Calculated properties

transition-state theory on r2SCAN-D4//PBE0-D3(BJ) gives the gas-phase reaction Zr(NEt2)(OMe)3 → Zr(NHEt)(OMe)3 + C2H4 (remark: not checked against measurements) a lg(k∞/s⁻¹) at T = 200 °C of -16.0, a lg(k∞/s⁻¹) at T = 300 °C of -10.8 and a lg(k∞/s⁻¹) at T = 400 °C of -7.2.
transition-state theory on ωB97M(2)//PBE0-D3(BJ) gives the gas-phase reaction BH2(OEt) → BH3 + MeCHO (remark: not checked against measurements; the saddle lies below the separated products) a lg(k∞/s⁻¹) at T = 200 °C of -9.6, a lg(k∞/s⁻¹) at T = 300 °C of -5.5 and a lg(k∞/s⁻¹) at T = 400 °C of -2.7.
transition-state theory on ωB97M(2)//PBE0-D3(BJ) predicts that the gas-phase reaction Zr(OMe)3(OiPr) → Zr(OH)(OMe)3 + propene (remark: not checked against measurements) has a lg(k∞/s⁻¹) at T = 200 °C of -16.2, a lg(k∞/s⁻¹) at T = 300 °C of -11.0 and a lg(k∞/s⁻¹) at T = 400 °C of -7.3.
transition-state theory on ωB97M(2)//PBE0-D3(BJ) gives the gas-phase reaction AlMe2(OiPr) → AlHMe2 + Me2CO (remark: not checked against measurements; the saddle lies below the separated products) a lg(k∞/s⁻¹) at T = 200 °C of -2.6, a lg(k∞/s⁻¹) at T = 300 °C of 0.2 and a lg(k∞/s⁻¹) at T = 400 °C of 2.2.